DFT results

Task: estimate the RPBE on r²SCAN geometries result for Mn diffusion by exchange with a vacancy in AlTa₂C (P6₃/mmc, no. 194) (substituting for Al, as a complex with a vacant Al site) (remark: not checked against measurements).
Answer: solute-vacancy binding energy (positive if they attract) -0.10 eV